Rb2UIBr5 [Cm]; r2SCAN+U; centroid of the occupied I 5p PDOS (E_VBM = 0) -1.14 eV; Br 4p orbital occupancy per atom 5.4; centroid of the occupied Br 4p PDOS (E_VBM = 0) -1.94 eV
K2MgPa2Se6 [C2/m]; r2SCAN+rVV10; centroid of the occupied Se 4p PDOS (E_VBM = 0) -3.00 eV
lacunar spinel GaMo4S8 [F-43m]; r²SCAN; centroid of the occupied S 3p PDOS (E_VBM = 0) -3.73 eV
RaAcAgTe3 [Cmcm]; r2SCAN+rVV10; centroid of the occupied Te 5s PDOS (E_VBM = 0) -10.10 eV; Te 5p orbital occupancy per atom 4.8; centroid of the occupied Te 5p PDOS (E_VBM = 0) -1.68 eV